Nb2Ta2S5Se3 (space group P3m1), at 3 GPa
functional: HSE06+D3(BJ)
density of states N(E) averaged over approximately E_F ± 0.4 eV: 0.393 states/eV per atom

InAl5N6 (space group P3m1), -2% biaxial strain in the (0001) plane
functional: PBEsol
volume per atom: 10.9 Å^3/atom

BaAgAlGa2 (space group Imm2), on the lattice of BaAgInGa2
functional: vdW-DF
calculated band gap E_g: 0.00 eV

CdFeC2O6 (space group R-3)
functional: r²SCAN
maximum atom-resolved spin moment: 3.592 μ_B